First-principles data

Within HSE06 on r²SCAN geometries, an O atom (neighbours Ga at 1.85 Å (which has 4 O), Ga at 1.86 Å (4 O), Ga at 1.93 Å (3 O); 3.13 Å from the defect) at an O vacancy (charge 0; the missing O was bonded to 3 Ga; nearest metals Ga at 1.4 Å, Ga at 1.6 Å, Ga at 2.3 Å, Ga at 3.4 Å and Zn at 3.4 Å) in non-crystalline Ga-Zn oxide of metal composition Ga:Zn = 2:1 (remark: such values missed their lab check; a learned potential made the glass) is found to have a quadrupole coupling C_Q of ¹⁷O of 6.19 MHz and a field-gradient asymmetry η of 0.19.
An O atom (bonded to 1 Ga and 3 Zn; 3.93 Å from the defect) at interstitial H (charge +1; as a hydroxyl; nearest metals Ga at 2.3 Å, Zn at 2.5 Å, Zn at 2.7 Å, In at 2.8 Å and In at 3.5 Å) in a-InGaZnO4 obtained at a quenching rate of 270 K ps⁻¹ was studied in HSE06 on r²SCAN geometries (remark: such values missed their lab check; a learned potential made the glass; includes a lasting rearrangement of the glass), where its quadrupole coupling C_Q of ¹⁷O equals -2.89 MHz.
An O atom (bonded to 2 In and 1 Ga; 2.76 Å from the defect) at interstitial H (charge -1; as H on metal; nearest metals Zn at 1.7 Å, Zn at 1.7 Å, In at 3.0 Å, In at 3.2 Å and Ga at 3.3 Å) in amorphous In-Ga-Zn oxide (In:Ga:Zn = 3:1:2) was studied in HSE06 on r²SCAN geometries (remark: such values missed their lab check; a learned potential made the glass; the structure isn't a minimum in HSE06; usually not the lowest form at this charge; includes a lasting rearrangement of the glass), where its quadrupole coupling C_Q of ¹⁷O equals 6.80 MHz.
An O atom (bonded to 3 In; 3.56 Å from the defect) at an O vacancy holding one H (charge -1; as H on metal; the missing O was bonded to 2 In and 2 Zn; nearest metals Zn at 1.5 Å, In at 2.1 Å, In at 2.2 Å, Zn at 2.4 Å and In at 3.4 Å) in a-InGaZnO (In:Ga:Zn = 2:1:1) was studied in HSE06 on r²SCAN geometries (remark: such values missed their lab check; a learned potential made the glass; it may ionize in a larger cell; metals trap two of the electrons, and in HSE06 such forms are almost never as stable as charge +1), where its quadrupole coupling C_Q of ¹⁷O equals 3.43 MHz.
Within LAK on r²SCAN geometries, an O atom (bonded to 2 In and 2 Zn; 2.82 Å from the defect) at an O vacancy holding one H (charge +1; as H on metal; the missing O was bonded to 3 In; nearest metals In at 2.1 Å, In at 2.3 Å, In at 2.6 Å, In at 2.9 Å and In at 3.3 Å) in a-InGaZnO (In:Ga:Zn = 5:1:6) (remark: such values missed their lab check; a learned potential made the glass) is found to have a quadrupole coupling C_Q of ¹⁷O of -1.61 MHz.
An O atom (bonded to 3 Ga; 3.05 Å from the defect) (the higher in coupling of 2 such) at an O vacancy holding one H (charge +1; as H on metal; the missing O was bonded to 2 Ga and 2 Zn; nearest metals Ga at 1.9 Å, Zn at 2.0 Å, Zn at 2.3 Å, Ga at 2.4 Å and Ga at 3.2 Å) in non-crystalline Ga-Zn oxide of metal composition Ga:Zn = 5:1 was studied in LAK on r²SCAN geometries (remark: such values missed their lab check; a learned potential made the glass), where its quadrupole coupling C_Q of ¹⁷O equals 5.55 MHz.
An O atom (neighbours In at 2.09 Å (which has 5 O), In at 2.13 Å (6 O), In at 2.13 Å (5 O), In at 2.58 Å (6 O); 2.78 Å from the defect) at an O vacancy holding two H (charge 0; as two H on metals; the missing O was bonded to 4 In; nearest metals In at 2.0 Å, In at 2.2 Å, In at 2.3 Å, In at 2.6 Å and In at 3.7 Å) in a-In2O3 was studied in HSE06 on r²SCAN geometries (remark: such values missed their lab check; a learned potential made the glass; the sign means little, as η is near 1), where its quadrupole coupling C_Q of ¹⁷O equals 3.64 MHz and its field-gradient asymmetry η equals 0.95.
Within HSE06 on r²SCAN geometries, an O atom (bonded to 2 In and 1 Ga; 3.42 Å from the defect) (the lower in coupling of 2 such) at interstitial H (charge +1; as a hydroxyl; nearest metals In at 2.5 Å, In at 2.7 Å, In at 2.7 Å, Ga at 2.8 Å and Ga at 2.9 Å) in non-crystalline In-Ga oxide of metal composition In:Ga = 3:1 (remark: such values missed their lab check; a learned potential made the glass; includes a lasting rearrangement of the glass) is found to have a quadrupole coupling C_Q of ¹⁷O of 5.57 MHz.
An O atom (bonded to 3 In; to 3 In and 1 Zn without the defect; 3.04 Å from the defect) at interstitial H (charge -1; as a hydroxyl; nearest metals In at 2.6 Å, In at 2.6 Å, In at 3.2 Å, Ga at 3.3 Å and Zn at 3.7 Å) in a-InGaZnO (In:Ga:Zn = 3:1:1) was studied in LAK on r²SCAN geometries (remark: such values missed their lab check; a learned potential made the glass; metals trap two of the electrons, and in HSE06 such forms are almost never as stable as charge +1), where its quadrupole coupling C_Q of ¹⁷O equals 3.95 MHz.
An O atom (bonded to 1 In and 2 Ga; 2.70 Å from the defect) at interstitial H (charge -1; as a hydroxyl; nearest metals Ga at 2.4 Å, In at 2.5 Å, In at 2.8 Å, Ga at 2.9 Å and Ga at 3.0 Å) in non-crystalline In-Ga oxide of metal composition In:Ga = 1:2 was studied in HSE06 on r²SCAN geometries (remark: such values missed their lab check; a learned potential made the glass; it may ionize in a larger cell; metals trap two of the electrons, and in HSE06 such forms are almost never as stable as charge +1), where its quadrupole coupling C_Q of ¹⁷O equals 5.51 MHz.
Within HSE06 on r²SCAN geometries, an O atom (bonded to 1 In, 1 Ga and 2 Zn; to 1 In, 1 Ga and 1 Zn without the defect; 3.31 Å from the defect) at an O vacancy (charge 0; the missing O was bonded to 2 Ga and 1 Zn; nearest metals Ga at 1.6 Å, Ga at 1.6 Å, Zn at 2.4 Å, Zn at 3.2 Å and Zn at 3.6 Å) in a-InGaZnO (In:Ga:Zn = 1:1:2) (remark: such values missed their lab check; a learned potential made the glass) is found to have a quadrupole coupling C_Q of ¹⁷O of 3.73 MHz.
Within LAK on r²SCAN geometries, an O atom (bonded to 1 In and 3 Zn; to 2 In and 2 Zn without the defect; 3.17 Å from the defect) at an O vacancy holding one H (charge -1; as H on metal; the missing O was bonded to 1 In and 3 Zn; nearest metals Zn at 2.0 Å, Zn at 2.1 Å, Zn at 2.4 Å, In at 2.5 Å and Zn at 3.1 Å) in non-crystalline In-Zn oxide of metal composition In:Zn = 1:3 (remark: such values missed their lab check; a learned potential made the glass; it may ionize in a larger cell; metals trap two of the electrons, and in HSE06 such forms are almost never as stable as charge +1; includes a lasting rearrangement of the glass) is found to have a quadrupole coupling C_Q of ¹⁷O of 2.29 MHz.